Computed values

We ran hybrid DFT (HSE06) on a pair made of B replacing Si and N replacing O in quartz (SiO2) [P3221] (charge +1, spin 1/2, about C1 symmetry, nucleus: O with 1 B at 1.33 Å and 1 Si at 1.64 Å, 2.44 Å from the atom with the most spin) and found that its Np↑ − Np↓ in the atom's PAW sphere is 0.019 electrons.
When P replacing O in monoclinic HfO2 [P21/c] (charge +2, spin 1/2, on the O site with 3 Hf at a mean 2.08 Å, about C1 symmetry, nucleus: O with 3 Hf at 2.03 to 2.14 Å, 2.66 Å from the atom with the most spin) is calculated with hybrid DFT (HSE06) (remark: this charge is never the stable one), the Np↑ − Np↓ in the atom's PAW sphere is 0.028 electrons.